First-principles data

loss of one H atom from adsorbed CH₃CHCHCH₂ to the Ir(111) surface, leaving CH₂CHCHCH₂* and H*
functional: rev-vdW-DF2
remark: not checked against measurements
ΔEr (each adsorbed species calculated separately): -0.22 eV

gaseous GaMeI, name: iodo(methyl)gallium
functional: r2SCAN-D4//ωB97X-D3(BJ)
remark: not checked against measurements; probably a little low, as the bonds to iodine come out too short
EA_v: 1.35 eV
negative-ion vertical detachment energy: 2.30 eV

TiO₂ in the rutile structure, (101) film strained 50% of the way to the lattice of IrO2, space group P21/c, the ideal rutile cell's axes
functional: r2SCAN+rVV10
remark: this method missed its lab check; r2SCAN+rVV10 missed a lab check of how strain shifts anatase's soft mode; undoped rutile TiO2 comes out much too soft
a-axis soft-mode frequency: 111 cm-1
b-axis soft-mode frequency: 126 cm-1
soft TO mode frequency for E ∥ c: 111 cm-1
fractional soft-mode contribution to ε_ion along a: 0.68
fraction of the b-axis ionic permittivity due to the soft mode: 0.97
soft-mode fraction of the ionic dielectric constant along c: 0.37

OH-terminated amorphous Al₂O₃ (7.2 OH nm⁻²), reaction InCp → In* + C5H5* (InCp = (cyclopentadienyl)indium), 1.11 nm² cell, gas at 10 Pa
functional: transition-state theory on optB88-vdW//r2SCAN+rVV10
remark: r2SCAN+rVV10 missed its lab check on sticking probabilities; a higher saddle may lie on the way; one patch of a glass that a learned potential made; other bonds change too; the adsorbed molecule has a nearly broken bond; the product can fall back, so it assumes a further step that takes 1 s; the slab has a lower form; with estimated vibrations
lg(r_net / s⁻¹) per site, competing pathways excluded, T = 150 °C: -11.4
lg(r_net / s⁻¹) per site, competing pathways excluded, T = 250 °C: -11.6
lg(r_net / s⁻¹) per site, competing pathways excluded, T = 350 °C: -11.7
lg(r_net / s⁻¹) per site, competing pathways excluded, T = 450 °C: -11.9

α-cristobalite SiO2(101) with 4.9 NH2 per nm², (dimethylamino)trimethylsilane adsorbed, 1.63 nm² cell
functional: transition-state theory on optB88-vdW//r2SCAN+rVV10
remark: not checked against measurements; the slab has a lower form; the surface is metastable, as it has a lower form
Arrhenius activation energy Ea,des for desorption of the intact molecule, T = 250 °C: 0.71 eV
log10 of the rate coefficient for molecular desorption in s⁻¹ at 150 °C: 8.7
log10 of the rate coefficient for molecular desorption in s⁻¹ at 250 °C: 10.3
log10 of the rate coefficient for molecular desorption in s⁻¹ at 350 °C: 11.4
log10 of the rate coefficient for molecular desorption in s⁻¹ at 450 °C: 12.1

gaseous NbBr5, name: niobium pentabromide
functional: ωB97M-V without VV10//ωB97X-D3(BJ)
remark: not checked against measurements
static isotropic electronic polarizability α_iso: 24.0 Å^3

WF₆ adsorbed on the hydroxylated monoclinic HfO₂ (001) surface (7.6 bridging OH/nm²), coverage 0.95 per nm², intact
functional: HSE06-D3//r2SCAN+rVV10
remark: not checked against measurements
E_slab+ads − E_slab − E_ads,free: -1.57 eV

cleavage of the W–O bond by aqueous OH⁻ in the WO₂(OH)-OWO₂OH cluster model of WO₃, 1 further explicit water, etchant at 1 mol/L, hydrolysis
functional: ωB97M-V/SMD//B3LYP-D4
remark: this method missed its lab check; includes the metal's uptake of water; the metal may hold too few waters; with so few waters the separated reactants lie too high, so the etchant seems too reactive; forms with a further bridge, which can be much lower, were left out
Gibbs free energy of the reactant complex relative to the separated reactants at 25 °C: -105.2 kJ mol⁻¹
Gibbs energy of the activated complex for tungsten–oxygen bond rupture minus that of the isolated reactants at 25 °C: -99.6 kJ mol⁻¹
Gibbs free energy of the product complex relative to the separated reactants at 25 °C: -105.1 kJ mol⁻¹

β-Si₃N₄(0001) passivated by 6.0 NH₂ and 6.0 NH per nm², etch step (*N)2(*NH)SiF + HF(g) + H2O(g) → (*N)(*NH)SiF2 + *NH + H2O(g) (HF breaking the Si-N back bond (to *N), with H2O as the proton's relay), 1.50 nm² cell
functional: r2SCAN+rVV10
remark: the saddle covers only a later part of the step
QTAIM charge of the reacting Si atom in the transition state: 3.28 e
QTAIM charge of the reacting N atom in the transition state: -2.04 e
QTAIM charge of the reacting F atom in the transition state: -0.88 e
QTAIM charge of the reacting O atom in the transition state: -1.21 e

amorphous In-Ga-Zn oxide (In:Ga:Zn = 1:1:4), Ga atom (neighbours O at 1.85, 1.86 and 1.88 Å; H at 1.60 Å; nearest metal In at 2.97 Å; 1.6 Å from the defect) at an O vacancy holding one H (charge -1; as H on metal; the missing O was bonded to 1 In, 1 Ga and 1 Zn; nearest metals Ga at 2.0 Å, In at 2.1 Å, Zn at 2.4 Å, In at 3.2 Å and Zn at 3.5 Å)
functional: HSE06 on r2SCAN geometries
remark: such values missed their lab check; a learned potential made the glass; it may ionize in a larger cell; metals trap two of the electrons, and in HSE06 such forms are almost never as stable as charge +1
NQCC C_Q for Ga-71: 13.4 MHz
ηQ: 0.42

aqueous SiF₃-H + OH⁻ reaction (Si-H bond broken), 3 further explicit waters, etchant at 1 mol/L, associative path
functional: DLPNO-CCSD(T)/CBS//B3LYP-D4 plus ωB97M-V/SMD solvation
remark: this method missed its lab check
Gibbs free energy barrier at 25 °C (largest rise from the reactants or any preceding minimum): 110.1 kJ mol⁻¹
log10 of the Eyring rate constant per bond (s⁻¹) at 25 °C and 1 M etchant: -6.5

tetragonal BaO₃Ti (P4mm), La replacing Ti
functional: DD-RSH-CAM
remark: the perfect host is probably unstable at 0 K; less sure for a partly filled d or f shell; this method missed its lab check
(1-/0) CTL above the VBM: 1.03 eV
(1-/0) CTL below the CBM: 3.33 eV